Within r2SCAN, orthorhombic Pd₈Mg₂As (Immm) is found to have a mean Bader charge (Mg) of 1.61 e, a mean Bader charge (Pd) of -0.44 e and a mean Bader charge (As) of 0.27 e.
Within r2SCAN, orthorhombic NpBPO (Pmc2₁) is found to have an electrons per atom (filled shells, Np 6d) of 1.7, a band centre from the Fermi level (filled shells, Np 6d) of -3.42 eV, an electrons per atom (filled shells, Np 5f) of 4.2, a band centre from the Fermi level (filled shells, Np 5f) of -0.94 eV, an electrons per atom (filled shells, B 2p) of 1.8 and a band centre from the Fermi level (filled shells, B 2p) of -5.62 eV.
Within HSE06, monoclinic RuSr₂LiN₄ (P2₁/m) is found to have a computed band gap of 0.91 eV.
tetragonal MgO (P4₂/mnm) was studied in r2SCAN, where its electron density of states mass equals 0.38 m_e, its effective density of conduction states at 300 K equals 5.9e+18 per cm³, its distance to the next conduction band equals 4.66 eV, its hole mass equals 3.0 m_e, its hole density of states mass equals 7.3 m_e and its effective density of valence states at 300 K equals 4.9e+20 per cm³.
hexagonal Zr₅BBi₃ (P6₃/mcm) was studied in r2SCAN, where its interband ε2 (3 eV) equals 15 and its interband ε2 (5 eV) equals 12.
Within r2SCAN, cubic AlPtNiSc (F-43m) is found to have an absorption of a small sphere in water (400 to 700 nm) of 21 μm²/μm³ and an absorption of a small sphere in water (700 to 1350 nm) of 6.1 μm²/μm³.
Within r2SCAN+rVV10 shifted to the HSE06 gap, orthorhombic GaBa₃As₃ (Pnma) is found to have a refractive index at long wavelengths of 2.97, an electronic permittivity of 8.83, a refractive index at 589 nm of 3.59, a birefringence at long wavelengths of 0.154, a birefringence at 589 nm of 0.311 and an onset of direct absorption at 1 per μm of 1.46 eV.
tetragonal Mg₂NaKSb₂ (P4mm) was studied in r2SCAN+rVV10, where its electron mass (in the ab plane) equals 0.68 m_e and its electron mass (along c) equals 0.40 m_e.
orthorhombic PdNa₂RbO₂ (Pnnm) was studied in r2SCAN shifted to the HSE06 gap, where its refractive index at long wavelengths equals 1.95, its electronic permittivity equals 3.82, its refractive index at 589 nm equals 2.00, its birefringence at long wavelengths equals 0.142, its birefringence at 589 nm equals 0.105 and its onset of direct absorption at 1 per μm equals 1.88 eV.
Within r2SCAN, hexagonal PbCuSm (P6₃/mmc) is found to have an electrons per atom (filled shells, Pb 6p) of 3.3 and a band centre from the Fermi level (filled shells, Pb 6p) of -2.38 eV.
Within r2SCAN, Ba2Ag3Zn (Fmmm) is found to have a reflectance (450 nm) of 61 %, a reflectance (550 nm) of 62 %, a reflectance (633 nm) of 64 % and a reflectance (650 nm) of 64 %.
hexagonal GaSrSbO (P6₃mc) was studied in r2SCAN, where its electron mass (in the ab plane) equals 0.19 m_e and its electron mass (along c) equals 2.4 m_e.
Within r2SCAN, SrNiP (P213) is found to have a mean Bader charge (Sr) of 1.35 e, a mean Bader charge (Ni) of -0.25 e and a mean Bader charge (P) of -1.10 e.
Hf4Ti2In3 (C2/m) was studied in r2SCAN, where its resistivity times mean free path along worst axis equals 31.2 ×10⁻¹⁶ Ω m².
Within r2SCAN, monoclinic Rh₂Ni₃B₂ (C2/m) is found to have a volume of 10.0 Å³ per atom.
Within r2SCAN+rVV10, AgBr2Cl5 (P1) is found to have a volume of 26.4 Å³ per atom.
monoclinic BeHgS₂ (Cm) was studied in r2SCAN + spin-orbit coupling, where its r2SCAN gap with the coupling equals 1.48 eV.
tetragonal Ir₃Ti₂Sc (P4/mmm) was studied in r2SCAN, where its states at Fermi level with spin-orbit coupling equals 0.63 per eV per atom and its cohesive energy with spin-orbit coupling equals 6.40 eV/atom.
Within r2SCAN+U, monoclinic IrCoLa₂O₆ (P2₁/c) is found to have a shear modulus of 43.3 GPa, a Young's modulus of 120 GPa, a Poisson ratio of 0.38, a density of 8.25 g/cm³, a hydrostatic bulk modulus of 170 GPa and a universal anisotropy index of 0.94.
Within r2SCAN, monoclinic Ni₂CoSc₈ (C2/m) is found to have a nearest neighbours (Sc–Ni) of 2.49 Å and a nearest neighbours (Sc–Co) of 2.69 Å.
Within HSE06, monoclinic PbAg₃Br₂F₆ (C2/m) is found to have a computed gap of one spin of 1.92 eV.
rhombohedral NaK₂AsI₆ (R3) was studied in r2SCAN+rVV10, where its computed least direct gap with spin-orbit coupling equals 2.32 eV.
tetragonal Au₃AgSc₂ (P4mm) was studied in r2SCAN, where its reflectance (450 nm) equals 48 %, its reflectance (550 nm) equals 51 %, its reflectance (633 nm) equals 48 % and its reflectance (650 nm) equals 47 %.
cubic Cu₃LaLi₄F₁₂ (Im-3) was studied in r2SCAN+U, where its field gradient's asymmetry (Cu) equals 0.37, its quadrupole coupling size (Cu) equals 40.3 MHz, its highest NQR line (Cu) equals 20.6 MHz, its field gradient Vzz (F) equals 5.35 ×10²¹ V/m² and its field gradient's asymmetry (F) equals 0.08.
Within r2SCAN, monoclinic Ta₂O₅ (P2/m) is found to have an electron density of states mass of 1.0 m_e, an effective density of conduction states at 300 K of 2.7e+19 per cm³, a distance to the next conduction band of 0.02 eV, a hole mass of 2.5 m_e, a hole density of states mass of 1.8 m_e and an effective density of valence states at 300 K of 6.3e+19 per cm³.
IrAg2Zn5 (I4/mmm) was studied in r2SCAN, where its mean Bader charge (Ir) equals -1.09 e, its mean Bader charge (Ag) equals -0.23 e and its mean Bader charge (Zn) equals 0.31 e.
tetragonal Zn₄FeZr₅ (P4/mmm) was studied in r2SCAN, where its volume equals 18.0 Å³ per atom.
Within r2SCAN, orthorhombic Cu₃Sr₂Ge (Fmmm) is found to have an interband ε2 (3 eV) of 6.0 and an interband ε2 (5 eV) of 3.8.
orthorhombic GaMnB (Cmmm) was studied in r2SCAN, where its log moment slope with log volume equals 1.42 and its hydrostatic bulk modulus equals 120 GPa.
orthorhombic Zr₅Sc₃ (Pmm2) was studied in r2SCAN, where its states at the Fermi level equals 0.80 per eV per atom.
orthorhombic SnPd₂Sr (Pnma) was studied in r2SCAN, where its permittivity at 633 nm (ε1) equals 1.6 and its permittivity at 633 nm (ε2) equals 18.
Within r2SCAN, orthorhombic Ru₂LaPN (Cmcm) is found to have an interband ε2 (3 eV) of 13 and an interband ε2 (5 eV) of 7.7.